Computed values

Crystal & Symmetry & System & Method & Calculated band gap [eV] & lab value \\
\hline
PtS2Se2Sn & - & sheet, uniaxial ΔL/L0 = +0.5% along the in-plane direction orthogonal to a shortest lattice vector & PBE0@PBE & 2.30 & - \\
D019 GaTi3 & P63/mmc & under +3% shear between [11-20] and [0001] & WC & 0.00 & - \\
ordered W0.25Mo0.75O3 & Pm & (001)-plane biaxial strain: +2.4% & PBE0@PBE & 4.11 & - \\
PbHgTe2 & P3m1 & - & HSE06@PBE & 0.89 & - \\
HfO6Zr2 & P-3m1 & 4 GPa & DFT (PBEsol) & 3.37 & - \\
ordered RbCl0.6Br0.4 & Immm & (001)-plane biaxial strain: +1% & DFT (PBEsol) & 4.41 & - \\
monoclinic NaOH & P21/m & +1.6% uniaxial strain along [001], other dimensions held & DFT-LDA & 2.54 & - \\
rhombohedral BaO3Ti & - & under uniaxial strain of -0.5% in the [0001] direction & vdW-DF-cx & 2.21 & unstrained BaO3Ti (tetragonal, P4mm): band gap 3.3 eV \\